Simulation summary

We ran DFT (r2SCAN) on TiTaAlC (P-6m2) and found that its B_0 is 178 GPa.
When PbCd3Cl8 (R-3m) is calculated with r2SCAN+rVV10 shifted to the HSE06 gap, the static index of refraction (electronic only) is 1.90, the electronic contribution to the dielectric constant is 3.60, the n(589 nm) is 1.94, the static electronic birefringence is 0.065, the birefringence at a wavelength of 589 nm is 0.070 and the V-number is 31.
When Na₂CeCl₆ (R3̄, no. 148) is calculated with r2SCAN + SOC, the valence-band spin splitting is 0.00 meV, the VB spin-splitting coefficient α is 0.00 eV Å, the conduction-electron spin splitting is 0.00 meV and the spin-splitting parameter α of the conduction band is 0.00 eV Å.
When ScRu₃Ga₂ (P3̄m1, no. 164) is calculated with DFT (r2SCAN), the CIELAB lightness L* is 70, the a* (CIELAB colour) is 5, the CIE b* is -5 and the CIE 1976 a,b chroma is 7.
We ran r2SCAN+rVV10 on C16H16Cl2N2O3 (P-1) and found that its number of electrons in occupied 2p states per N atom is 3.4, its normalized first moment of the occupied N 2p projected density of states about the VBM is -5.27 eV, its number of electrons in occupied 3p states per Cl atom is 5.1 and its normalized first moment of the occupied Cl 3p projected density of states about the VBM is -3.47 eV.
We ran DFT (r2SCAN) on Hf2Rh3In2 (R-3m) and found that its Hf–Rh nearest-neighbor distance is 2.66 Å and its Rh–In nearest-neighbor distance is 2.77 Å.
We ran DFT (r2SCAN) on Ag₃Te₂ (Ibam, no. 72) and found that its ε_2 at 3 eV excluding the intraband (Drude) term is 13 and its ε_2 at 5 eV excluding the intraband (Drude) term is 6.3.
We ran DFT (r2SCAN) on Hf2Ti3Bi2 (C2/m) and found that its N(E_F) including spin-orbit coupling is 0.50 per eV per atom.
We ran r2SCAN + SOC on Sc2AlCrO6 (R3) and found that its orbital magnetic moment of chromium with spins along c is -0.025 μ_B and its orbital magnetic moment of chromium with spins along the a axis is -0.024 μ_B.
When HfZr₂Sn₄Sb₂ (C2, no. 5) is calculated with DFT (r2SCAN), the Drude plasma frequency is 3.85 eV, the rms electron group velocity at E_F is 6.22 ×10⁵ m/s, the ρλ is 23.0 ×10⁻¹⁶ Ω m², the ω_p,min is 3.79 eV, the highest plasma frequency ω_p in any direction is 3.94 eV and the ρ_0λ along the best axis is 21.4 ×10⁻¹⁶ Ω m².
When Pt₆Ag₅ (C2/m, no. 12) is calculated with DFT (r2SCAN), the ε_2 at 3 eV excluding the intraband (Drude) term is 11 and the ε_2 at 5 eV excluding the intraband (Drude) term is 4.8.
When ZrAu₃Zn₆ (P2₁/m, no. 11) is calculated with DFT (r2SCAN), the average atomic basin volume of zirconium from Bader analysis is 15.4 Å³, the average atomic basin volume of gold from Bader analysis is 22.4 Å³ and the average atomic basin volume of zinc from Bader analysis is 13.9 Å³.
We ran DFT (r2SCAN) on BaSrCuGeSi₂ (Fmmm, no. 69) and found that its number of electrons in occupied 4p states per Ge atom is 3.5, its occupied Ge 4p band centre relative to E_F is -2.59 eV, its number of electrons in occupied 3p states per Si atom is 3.4 and its occupied Si 3p band centre relative to E_F is -2.79 eV.
When C₂₈H₃₆S₂ (P1̄, no. 2) is calculated with r2SCAN+rVV10, the average atomic basin volume of carbon from Bader analysis is 9.4 Å³, the average atomic basin volume of hydrogen from Bader analysis is 6.9 Å³ and the average atomic basin volume of sulfur from Bader analysis is 24.0 Å³.
We ran DFT (r2SCAN) on NaYCr₂O₈ (I4̄m2, no. 119) and found that its B_0 is 86 GPa.
When SrAg2GaGe (I4mm) is calculated with DFT (r2SCAN), the ε_2 at 3 eV excluding the intraband (Drude) term is 12 and the ε_2 at 5 eV excluding the intraband (Drude) term is 5.8.
When HfTi₃Ru₄ (Pmmm, no. 47) is calculated with DFT (r2SCAN), the heat of formation is -0.8 eV per atom.
When AgTeO₂F (P2₁/m, no. 11) is calculated with r2SCAN+rVV10, the valence-band separation E_v1 − E_v2 is 0.03 eV.
When PaRh₃H (Pm3̄m, no. 221) is calculated with DFT (r2SCAN), the average atomic basin volume of protactinium from Bader analysis is 17.4 Å³, the average atomic basin volume of rhodium from Bader analysis is 15.7 Å³ and the average atomic basin volume of hydrogen from Bader analysis is 2.9 Å³.
We ran DFT (r2SCAN) on Mg₄Zn₃ (R3̄, no. 148) and found that its absorption cross section per unit volume of a small sphere in water from 400 to 700 nm is 6.8 μm²/μm³ and its absorption cross section per unit volume of a small sphere in water from 700 to 1350 nm is 1.1 μm²/μm³.
We ran DFT (r2SCAN) on Zr₆Sb₂P (P6̄2m, no. 189) and found that its unscreened Drude ħω_p is 2.31 eV, its lowest bare plasma energy over all polarisations is 2.22 eV, its lowest bulk plasmon energy is 17.63 eV, its plasmonic quality factor −ε_1/ε_2 at 633 nm is 0.16, its solar absorptance α_s (opaque) is 44 % and its visible transmittance T_vis at a film thickness of 10 nm is 25 %.
When Ni2ZnAl (P4/mmm) is calculated with DFT (r2SCAN), the Ni–Al nearest-neighbor distance is 2.47 Å and the Ni–Zn nearest-neighbor distance is 2.47 Å.
When Ru₄Rh₄Pt (I4/mmm, no. 139) is calculated with DFT (r2SCAN), the ε_2 at 0.5 eV excluding the intraband (Drude) term is 320, the ε_2 at 0.75 eV excluding the intraband (Drude) term is 176, the ε_2 at 1 eV excluding the intraband (Drude) term is 109, the ε_2 at 1.25 eV excluding the intraband (Drude) term is 73, the ε_2 at 1.5 eV excluding the intraband (Drude) term is 58 and the ε_2 at 2 eV excluding the intraband (Drude) term is 38.
When Rb₂FeF₄ (I4/mmm, no. 139) is calculated with hybrid DFT (HSE06), the calculated electronic band gap is 3.6 eV.